Simulation summary

DFT-r2SCAN run on Hf3NiAu2Zn3 (No. 189) finished: N(EF) = 0.58 per eV per atom
DFT-r2SCAN run on Ta2RhCu (P4mm) finished: N(EF) = 0.60 per eV per atom
r2SCAN+rVV10 run on CaLa2N (No. 164) finished: N(EF) = 0.42 per eV per atom
DFT-r2SCAN run on ZrNi5P2 (No. 71) finished: N(EF) = 0.75 per eV per atom
DFT-r2SCAN run on Hf4PtAg (No. 123) finished: N(EF) = 0.54 per eV per atom
DFT-r2SCAN run on Ca2LaSi6 (No. 191) finished: N(EF) = 0.52 per eV per atom
r2SCAN+rVV10 run on La4GeAsN (No. 63) finished: N(EF) = 0.53 per eV per atom
DFT-r2SCAN run on Pr5Ni6In11 (Cmmm) finished: N(EF) = 0.36 per eV per atom